Calculated properties

CaW3O9 (No. 11) / r²SCAN / volume per atom: 12.7 Å3/atom
Cd3SiO5 (P4/nmm), (101) surface / r²SCAN / E_vac − E_VBM: 6.00 eV
eta-carbide W3Mn3C / r²SCAN / ΔEf: 0.01 eV/atom
CaLaAlO4 (No. 107) / HSE / calculated bandgap: 4.48 eV
double perovskite Tb2NiMnO6 / the RPA on the spins' coupling (on r2SCAN+U's orbitals) / RPA energy difference ΔE = E(AFM) − E(FM): 7 meV per magnetic atom / superexchange interaction via one bridging anion in the random-phase approximation: 3.7 meV
Ca3Ag2Zn2P4 (No. 164) / HSE / calculated bandgap: 0.09 eV
LaIr3Ge2 (P6/mmm), (10-11) surface / r²SCAN / electron work function: 4.33 eV
KNi2S2 (No. 139) / r²SCAN (remark: the magnetic order is undecided) / maximum local moment m_max: 1.10 μ_B / μ0M: 0.36 T / abs((N_↑ − N_↓)/(N_↑ + N_↓)) at EF: 39 % / FM stabilisation energy against the most favourable competing order: 0.0 meV per magnetic atom
WCo7 (20-21) surface (No. 187) / r²SCAN / E_surf: 2.63 J m⁻²
SnIrO4 (No. 65) / r²SCAN / maximum local moment m_max: 0.42 μ_B / μ0M: 0.00 T / abs((N_↑ − N_↓)/(N_↑ + N_↓)) at EF: 0.00 % / FM stabilisation energy against the most favourable competing order: -6 meV per magnetic atom
HfTa2N (P4/nmm) / r²SCAN / calculated bandgap: 0.00 eV
CuPt-ordered Ga0.5Al0.5As (11-20) surface / r²SCAN / E_surf: 0.79 J m⁻²